DFT results

We ran rev-vdW-DF2 on Si2H6 adsorbed on Si-terminated TaSi2(10-12) precovered with 7.9 Br per nm² (1.53 nm² cell) (remark: the surface itself rearranges; it may split as it lands; the layer has a lower arrangement that the search missed; may include a further rebuilding of the surface) and found that its length of the longest Si-H bond within the adsorbed species is 1.50 Å and its Si-Si bond length of the adsorbed species is 2.35 Å.